Simulation summary

[r2SCAN with HSE06's shift] As0.26Te0.5Se0.24 glass (remark: a learned potential made the glass): refractive index n at λ = 1550 nm = 3.972
[r2SCAN with HSE06's shift] Ge0.32Te0.3S0.38 glass (remark: a learned potential made the glass): refractive index n at λ = 1550 nm = 2.976
[r2SCAN with HSE06's shift] amorphous Ge47Sb13Se40 (remark: a learned potential made the glass): refractive index n at λ = 1550 nm = 4.130
[r2SCAN with HSE06's shift] amorphous Ga25Ge10Se60Te5 (remark: a learned potential made the glass): refractive index n at λ = 1550 nm = 2.542